According to a learned potential (on structures that it relaxed and DFT didn't), BaCaGe in Pnma (ion: Ca, by: vacancy, directions: 1) has a migration barrier for Ca by vacancies along the easiest path, by a learned potential of 1.11 eV.